Calculated properties

## bare Ta(110), surface Ta atom (bonded to 10 Ta, and to 2 C and 2 O of the adsorbate; level with the adsorbate-free surface's top heavy atom; one of 2 alike) beside intact adsorbed Mo(CO)6, coverage 0.81 per nm²
RPBE ΔSCF on r2SCAN+rVV10 geometries results
remark: its lab check passed, but had no case like this
binding energy of the Ta 4f7/2 photoemission line (zero at the Fermi level, calibrated using one measured line): 22.34 eV
Ta 4f7/2 BE shift from the substrate signal: 0.77 eV